DFT results

- the aqueous oxidation of the Si-Ge bond of SiH2(GeH3)-GeH3 (a cluster model of SiGe) by H2O2, 2 further explicit waters, etchant at 1 mol/L, multistep oxidation: LC-ωPBE-D3(BJ)/SMD//B3LYP-D4 (remark: this method missed its lab check; ωB97M-V's barriers for Ge and SiGe are far above those from measured etch rates) Gibbs free energy of activation ΔG‡ at 25 °C for the greatest climb from the reactants or any previously reached minimum 149.6 kJ/mol, lg(k/s⁻¹) per bond from Eyring theory at 25 °C and c(etchant) = 1 mol/L -13.4